Calculated properties

| Formula | System | Method | Remark | Mean ICOHP of the intact back bonds to Ge, Si before the modification (surface Ge bonded to 1 Br of the added atoms) [eV] | Mean ICOHP of the intact back bonds to Ge, Si after the modification (surface Ge bonded to 1 Br of the added atoms) [eV] |
|---|---|---|---|---|---|
| initially bare Si0.5Ge0.5(100), with buckled dimers (p(2×2)), after adsorbing 6.5 Br per nm² | 1.23 nm² cell | r2SCAN+rVV10 | from a provisional projection; one random arrangement of the alloy | -4.74 | -5.06 |